DFT results

[hybrid DFT (HSE06)] Hg8SeTe7 (P3m1): ΔEf = -0.27 eV atom⁻¹
[r²SCAN+D3(BJ)-ATM] rhombohedral Cl6CsRe (R-3): ΔEf = -1.30 eV atom⁻¹
[DFT (r2SCAN)] rhombohedral HOY (R-3m): ΔEf = -2.50 eV atom⁻¹
[PET-MAD-S 1.6 (machine-learned potential)] tetragonal Br2Cl4Cs2S (I4/mmm): ΔEf = -1.21 eV atom⁻¹
[hybrid DFT (HSE06)] orthorhombic CaO6Pb2Pt (Cmmm): ΔEf = -1.23 eV atom⁻¹
[PET-OMat-S (machine-learned potential)] tetragonal Cu2HgS4Ti (I-42m): ΔEf = -0.58 eV atom⁻¹
[DFT (PBEsol)] tetragonal HfNbRu4Ti2 (P4/mmm): ΔEf = -0.60 eV atom⁻¹
[MS0] monoclinic C4HfScTi2 (P2/m): ΔEf = -0.73 eV atom⁻¹
[hybrid DFT (HSE06)] orthorhombic Al2In2NSb3 (Amm2): ΔEf = -0.10 eV atom⁻¹
[hybrid DFT (HSE06)] tetragonal BaZn (P4/mmm) (remark: doubtful: it includes the strain energy of another functional's geometry): ΔEf = -0.14 eV atom⁻¹
[DFT (r2SCAN)] tetragonal Ga3LaPd (I4mm): ΔEf = -0.80 eV atom⁻¹
[rev-vdW-DF2] tetragonal FeI4Na (I-4) (remark: not the ground state; doubtful: it includes the strain energy of another functional's geometry): ΔEf = -0.75 eV atom⁻¹
[hybrid DFT (HSE06)] tetragonal Al2Pd4ScTi (P4/mmm): ΔEf = -1.01 eV atom⁻¹
[DFT (r2SCAN)] tetragonal Ru4ScV3 (P4/mmm) (remark: doubtful: the cells may be in different spin or electronic states, so their differences needn't come from the stated change): ΔEf = -0.38 eV atom⁻¹
[DFT (LDA)] monoclinic CN2OZr4 (P2/m): ΔEf = -2.12 eV atom⁻¹
[DFT (PBEsol)] rhombohedral B2CdGeO6 (R-3): ΔEf = -2.01 eV atom⁻¹